1. Ga₆TeSe₅, nanosheet: HSE06+D3(BJ) (remark: doubtful: it includes the strain energy of another functional's geometry) enthalpy of mixing from the two-dimensional end members GaTe and GaSe of the same structure type 6.939 meV atom⁻¹